First-principles data

r2SCAN with a full core hole predicts that an O atom (neighbours Ga at 1.84 Å (which has 4 O), Ga at 1.85 Å (4 O), Ga at 1.97 Å (5 O)) in amorphous InGaO_x (In/Ga = 1/5) (pristine, quenched model 1, 1 eV broadening, energies calibrated against the measured ZnO peak) (remark: not checked against measurements; a learned potential made the glass) has an O K-edge absorption intensity at the top of peak 1 of 2 (as a cross section) of 1.31 Mb and an O K-edge absorption cross section at the 2nd of 2 peaks of 0.70 Mb. LAK with a full core hole on r2SCAN geometries predicts that an O atom (neighbours Ga at 1.83 Å (which has 4 O), Ga at 1.84 Å (5 O), Zn at 2.03 Å (5 O)) in amorphous GaZnO_x (Ga/Zn = 5/1) (defect-free, quenched sample 4, rearranged to a lower-energy structure, broadened by 1 eV, energy axis aligned to the experimental ZnO peak) (remark: not checked against measurements; a learned potential made the glass) has an O K-edge absorption intensity at the top of peak 1 of 3 (as a cross section) of 1.20 Mb, an O K-edge absorption cross section at the 2nd of 3 peaks of 0.88 Mb and an absolute height of the 3rd of 3 oxygen K-edge absorption peaks of 0.93 Mb. LAK with a full core hole on r2SCAN geometries gives an O atom (neighbours In at 2.12 Å (which has 5 O), In at 2.19 Å (4 O), In at 2.33 Å (5 O), Zn at 2.37 Å (4 O); 2.43 Å from the defect) at an O vacancy (charge +2; the missing O was bonded to 3 In; nearest metals In at 2.3 Å, In at 2.5 Å, In at 2.8 Å, In at 3.2 Å and In at 3.2 Å) in amorphous In-Zn oxide (In:Zn = 5:1) (1 eV broadening, energy scale calibrated to ZnO's measured peak) (remark: not checked against measurements; a learned potential made the glass) an O K-edge absorption intensity at the top of peak 1 of 3 (as a cross section) of 1.26 Mb, an O K-edge absorption cross section at the 2nd of 3 peaks of 0.37 Mb and an absolute height of the 3rd of 3 oxygen K-edge absorption peaks of 0.41 Mb. r2SCAN with a full core hole predicts that an O atom (neighbours Ga at 1.84 Å (which has 4 O), Ga at 1.88 Å (4 O), Zn at 2.06 Å (4 O), Zn at 2.44 Å (4 O)) in In-Ga-Zn oxide (amorphous, 1:1:2 metal atomic ratio) (pristine, quenched model 5, 1 eV broadening, energies calibrated against the measured ZnO peak) (remark: not checked against measurements; a learned potential made the glass) has an O K-edge peak absorption cross section (single peak) of 1.69 Mb.